With r²SCAN, we obtain for a LaPtAuSn2(001) slab (P2_1/m) a specific surface energy of 0.90 J m-2.
Calculations on a Be6BN4(10-11) slab (R3m) with r²SCAN (remark: may be polar) yield a specific surface energy of 1.52 J m-2.
With r²SCAN, we obtain for a Ni6Ge2B(11-21) slab (P-62m) (NM calculation) a specific surface energy of 1.76 J m-2.
Calculations on a Sc4Zr3O12(1-20) slab (P-1) with r²SCAN yield a specific surface energy of 1.16 J m-2.
Calculations on the (101) surface of GaAlN2 (P-4m2) with r²SCAN (remark: may be polar) yield a specific surface energy of 2.44 J m-2.
Calculations on an AgInSnSeS3(010) slab (Ima2) with r²SCAN yield a specific surface energy of 0.42 J m-2.
With r²SCAN, we obtain for the (101) surface of Zn2GaO2(BO3) (Pbam) a specific surface energy of 1.04 J m-2.
With r²SCAN, we obtain for a Hf5Pd3(10-12) slab (P6_3/mcm) (remark: perhaps lowered by a distortion) a specific surface energy of 1.67 J m-2.
Calculations on the (213) surface of KLa2InO5 (I4/mcm) with r²SCAN yield a specific surface energy of 0.90 J m-2.
With r²SCAN+U, we obtain for a MnZr(BO3)2(0001) slab (R-3) a specific surface energy of 0.91 J m-2.
With GGA-PBEsol, we obtain for a Zr30BeIn4Bi18N(10-12) slab (P31m) a specific surface energy of 1.34 J m-2.
Calculations on a Ti2GaO(10-10) slab (P6_3/mmc) with r²SCAN yield a specific surface energy of 1.37 J m-2.
Calculations on the (112) surface of BaAl4 (I4/mmm) with r²SCAN yield a specific surface energy of 0.78 J m-2.
With r²SCAN, we obtain for a Ca8Hf3GeO16(001) slab (P2_1/m) a specific surface energy of 1.30 J m-2.
Calculations on the (211) surface of AgCuZnSiS4 (I-4) with r²SCAN yield a specific surface energy of 0.59 J m-2.
Calculations on the (111) surface of Cs8(N3)7(OH) (Pmm2) with r²SCAN yield a specific surface energy of 0.18 J m-2.
With r²SCAN, we obtain for a Cs3Lu3HfO8(0001) slab (P6_3/m) a specific surface energy of 0.23 J m-2.
With r²SCAN+rVV10, we obtain for the (01-12) surface of Ag2CdSn3Se2S6 (R-3m) a specific surface energy of 0.49 J m-2.
Calculations on the (001) surface of Ta2W2Co2PbSn (Pmm2) with r²SCAN yield a specific surface energy of 1.57 J m-2.
With r²SCAN, we obtain for a Mg6Hf9N16(112) slab (I-42m) a specific surface energy of 1.70 J m-2.
With r²SCAN, we obtain for a La2O3(211) slab (Pbcn) (remark: perhaps lowered by a distortion) a specific surface energy of 0.90 J m-2.
Calculations on an AgCO3(010) slab (Cmcm) with r²SCAN yield a specific surface energy of 0.15 J m-2.
Calculations on a Li29Mg6Ni4(001) slab (I4/mmm) with r²SCAN yield a specific surface energy of 0.39 J m-2.
Calculations on a Mg2In2SeS4(0001) slab (P-3m1) with r²SCAN+rVV10 yield a specific surface energy of 0.13 J m-2.